Ge on the In site in AlIn₃Cd₂O₈ [R-3m, No. 166] (1-in-6 replacement) was studied in r²SCAN, where its lattice constant a equals 6.376 Å, its lattice constant c equals 15.08 Å, its mean distance from the doped site to its 6 nearest neighbours equals 1.943 Å and its change in volume per atom equals -1.892 %.

Within r2SCAN+D3(BJ)-ATM, a neutral Ir antisite on the In site (site 1 of 2) in In₈IrO₈ [I4/mmm, No. 139] (34-atom supercell, referenced to the pure elements) (remark: doubtful: it includes the strain energy of another functional's geometry) is found to have a formation energy of 4.57 eV.

SrTe₃ [P-42₁m, No. 113] was studied in GGA-PBEsol, where its formation energy equals -0.82 eV per atom.

Si₃GeS₄ [Cm, No. 8] was studied in r2SCAN+D3(BJ), where its density equals 2.627 g/cm³, its mean distance to the nearest neighbour equals 2.158 Å, its lattice constant a equals 6.678 Å, its lattice constant b equals 7.956 Å, its lattice constant c equals 6.986 Å and its β of the conventional cell equals 103.8 °.